Computed values

FeCoAl2 [Fm-3m], under an applied pressure of 15 GPa by HSE => average volume per atom 11 Å3/atom
Ag2HgGeS2Te2 [C2] by r²SCAN (remark: without LO-TO splitting) => maximum zone-center phonon frequency (no LO-TO splitting) 356 cm-1